clean InP(001)-2×4 with mixed dimers, neutral Se atom on P's site, 2.77 nm² cell | r2SCAN+rVV10 (remark: the reference's carrier lies at the surface, so it depends on that one's depth) | Bader charge of the Se atom in the top atomic layer -0.82 e | q_Bader(Se), third atomic layer -0.92 e | net Bader charge of the selenium atom in the fifth atomic layer -0.88 e | Bader charge of the Se atom (in the seventh atomic layer) -0.88 e